We ran HSE on Hf2Nb2CN3 (space group P-3m1) and found that its density of states within about 0.2 eV of the Fermi energy is 0.236 states/eV per atom, its Hill-averaged shear modulus GH is 176.3 GPa, its modulus of elasticity (Hill average) is 441.7 GPa, its stiffness matrix element C11 is 570.6 GPa, its stiffness matrix element C12 is 175.8 GPa and its stiffness matrix element C13 is 134.6 GPa.

We ran rev-vdW-DF2 on HfAg2 (space group P4/nmm) (under an applied pressure of 5 GPa) and found that its density of states within about 0.2 eV of the Fermi energy is 0.360 states/eV per atom.

We ran LDA on Si3Sb4 (space group P63/m) and found that its E_form is 0.4 eV atom⁻¹.

When orthorhombic SiS2 (ε_[100] = -1.5%, uniaxial) is calculated with LDA (remark: doubtful: it relaxed to a cell whose proportions differ from the given one's by over 8%), the strain energy per atom is 0.099 meV per atom and the uniaxial stress σ (positive in tension) is -0.045 GPa.

In experiments on ScCo2Sn (Fm-3m) at ambient pressure, the saturation moment per atom is 0.255 μB (at 4.2 or 5 K). When Heusler ScCo2Sn (under an applied pressure of 15 GPa) is calculated with HSE, the net magnetization is 0.5 μB per atom.

When NbCo2Ni (space group P4/mmm) is calculated with r²SCAN, the mean atomic volume is 12 Å^3/atom.

When AsFCl2 (space group Cm) (under an applied pressure of 4.5 GPa) is calculated with rVV10, the unit-cell edge length a is 5.690 Å, the b lattice parameter is 9.854 Å, the cell length c is 3.871 Å, the ρ is 3.365 g cm⁻³, the average nearest-neighbor distance is 2.051 Å and the shortest Cl–neighbor distance in the first coordination shell is 2.273 Å.

We ran PBE0 on Cu2CdGeTe2Se2 (space group C2) and found that its calculated direct band gap is 1.448 eV.

We ran HSE06+D3(BJ) on Sn2TiSe4Te2 (space group C2/m) (under an applied pressure of 3 GPa) and found that its density of states within about 0.2 eV of the Fermi energy is 0.249 states/eV per atom.

When HfZrZnAg (space group P4mm) is calculated with GGA-PBEsol, the ρ × λ (directional average) is 17.30 10⁻¹⁶ Ω m², the ρ0λ within the basal plane is 15.21 10⁻¹⁶ Ω m², the product of resistivity and electron mean free path along the c direction is 23.89 10⁻¹⁶ Ω m², the Voigt-Reuss-Hill Poisson ratio ν_VRH is 0.364, the longitudinal acoustic velocity (polycrystalline average) is 4.103 km s⁻¹ and the transverse acoustic velocity vT in polycrystalline form is 1.898 km s⁻¹.

We ran WC on VWGe2Si2 (space group P4mm) and found that its density of states within about 0.2 eV of the Fermi energy is 0.338 states/eV per atom.

When HfFe4Pd (space group F-43m) is calculated with GGA-PBEsol, the density of states within about 0.2 eV of the Fermi energy is 0.972 states/eV per atom, the DOS spin polarization near EF is -18.71 %, the Hill-averaged shear modulus GH is 100.9 GPa, the modulus of elasticity (Hill average) is 258.3 GPa, the stiffness matrix element C11 is 304.5 GPa and the stiffness matrix element C12 is 141.3 GPa.